CH3CH2CH2CH3 adsorbed on Co(0001) by rev-vdW-DF2 -> C-C bond length within the adsorbate 1.52 Å
MoO2(C2H5)F adsorbed on Mo(110) by rev-vdW-DF2 (remark: some starts fell apart, so it may be short-lived) -> C-C bond length within the adsorbate 1.52 Å, Mo-F bond length within the adsorbate 1.90 Å, longest Mo-O bond length within the adsorbate 2.35 Å